Computed values

| Crystal | Symmetry | System | Method | Remark | Frequency of the lowest Γ-point optical mode (negative values denote imaginary frequencies) [cm^-1] |
|---|---|---|---|---|---|
| Mn₃Pb | #221 | - | HSE06 hybrid DFT | not the ground state | 111.9 |
| LiSO₃F | #12 | +0.75% (001) biaxial strain | CHGNet 0.3.0+D3(BJ) (machine-learned potential) | - | 68.25 |
| Pb₄Zn₂S₃Se₃ | #12 | - | MACE-MPA-0 (machine-learned potential) | - | -76.84 |
| gamma′-Ni₃Al | - | - | AM05 | - | 216.1 |
| TaPd2 | Immm | -2.25% biaxial strain in the (100) plane, other dimensions held | SevenNet-l3i5 (machine-learned potential) | - | 109.2 |
| Ti6O | P-31m | +1.2% uniaxial strain along [0001] | r2SCAN meta-GGA | - | 151.6 |
| SrPbCu₂P₂ | #164 | - | DFT (PBEsol) | - | 57.64 |
| KLi₂VO₄ | #121 | - | HSE06 hybrid DFT | - | 152.2 |